ordered In0.2Al0.8P0.6As0.4 (Imm2), substitutional Zn on the Al site (site 3 of 4), 1 out of 12 by DFT (PBEsol) -> substitutional energy 1.39 eV
K6Cl5Br (P2/m), Cu substituting for K (site 4 of 4), 1 in 12 by PET-OMAD-S (machine-learned potential) -> substitutional energy 3.79 eV
Cu-Al compound CuAl3 (P4/mmm), substitutional Sn on the Al site (next to 12 Al), 1 out of 24 by r2SCAN meta-GGA -> substitutional energy 0.91 eV
SnSSe (P3m1), Sb substituting for Se, under -1.2% of biaxial strain in the (0001) plane, 1 in 9 by PET-OMat-S+D3(BJ) (machine-learned potential) -> substitutional energy 1.67 eV
Ge3Si (P-4m2), Al substituting for Ge (next to 4 Ge), 1 in 24 by DFT (PBEsol) (remark: doubtful: it includes the strain energy of another functional's geometry) -> substitutional energy 0.28 eV
ordered In0.5Ga0.5Se0.5Te0.5 (R3m), substitutional I on the Te site, 1 out of 7 by MACE-MPA-0 (machine-learned potential) (remark: doubtful: it includes the strain energy of another functional's geometry) -> substitutional energy -0.11 eV
TiGe3Si2N8 (Pm), substitutional S on the N site (site 2 of 8), 1 out of 24 by SevenNet-0 (machine-learned potential) -> substitutional energy 1.40 eV
ordered In1.5Ga0.5O3 (R3), substitutional Zn on the In site (site 3 of 3), 1 out of 12 by DFT (PBE) -> substitutional energy 2.37 eV
ordered Mo0.5W0.5SSe (P3m1), substitutional As on the Se site (next to 3 Mo), 1 out of 8 by PBE+D3(BJ) -> substitutional energy 1.37 eV
GaAlNAs (R3m), In substituting for Al, 1 in 7 by WC (remark: doubtful: it includes the strain energy of another functional's geometry) -> substitutional energy 0.72 eV
W3GeSi5 (Cm), substitutional Ga on the Si site (site 1 of 5), 1 out of 15 by DFT (PBEsol) -> substitutional energy 0.59 eV
tantalum tungsten molybdenum phosphide (TaWMoP3) (P3m1), substitutional S on the P site (next to 3 Ta and 3 W), 1 out of 12 by SevenNet-l3i5 (machine-learned potential) -> substitutional energy 0.57 eV
WSSe (P-6m2), substitutional Br on the Se site (site 2 of 2), 1 out of 16 by SevenNet-l3i5+D3(BJ) (machine-learned potential) -> substitutional energy 0.30 eV
HfSiC2 (R3m), substitutional P on the C site (next to 1 Hf and 3 Si), 1 out of 14 by DFT-LDA -> substitutional energy -0.92 eV
indium gallium nitride (In2GaN3) (P3m1), substitutional Zn on the Ga site (site 1 of 2), 1 out of 6 by DFT (PBEsol) -> substitutional energy 2.05 eV
chalcopyrite CuGaS2 (I-42d), Hg substituting for Cu, 1 in 8 by PBE+D3 (remark: doubtful: it includes the strain energy of another functional's geometry) -> substitutional energy 1.98 eV
ordered Mg0.25Cd0.5Zn0.25S (P3m1), substitutional Sb on the Zn site, 1 out of 4 by r2SCAN meta-GGA (remark: doubtful: it includes the strain energy of another functional's geometry) -> substitutional energy 3.06 eV
NaAu2 (Fd-3m), Ag substituting for Au, 1 in 16 by rSCAN (remark: doubtful: it includes the strain energy of another functional's geometry) -> substitutional energy 0.34 eV
zirconium platinum selenide (ZrPt2Se6) (P-3m1), substitutional I on the Se site (site 2 of 3), 1 out of 24 by rev-vdW-DF2 (remark: doubtful: the reference from which the result counts may be unsound) -> substitutional energy 0.49 eV
rhodium cobalt silicide (RhCo3Si4) (R3), substitutional As on the Si site (next to 6 Co, 1 Rh and 6 Si), 1 out of 16 by DFT (PBEsol) (remark: doubtful: it includes the strain energy of another functional's geometry) -> substitutional energy 1.41 eV
2H-aluminium nitride, substitutional C on the N site, +2.4% biaxial strain in the (0001) plane, 1/24 doping by r2SCAN+D3(BJ)-ATM -> substitutional energy 4.73 eV
LaMn2Li3 (P6/mmm), Y substituting for La, 1 in 6 by DFT (PBEsol) -> substitutional energy 0.09 eV
ordered Ge0.1Si0.9 (R3m), substitutional Bi on the Ge site, 1 out of 4 by AM05 (remark: doubtful: it includes the strain energy of another functional's geometry) -> substitutional energy 1.61 eV
magnesium beryllium zinc sulfide (Mg2BeZn2S5) (R3m), substitutional Sb on the S site (next to 1 Be and 3 Zn), 1 out of 20 by DFT-LDA (remark: doubtful: it includes the strain energy of another functional's geometry) -> substitutional energy 3.97 eV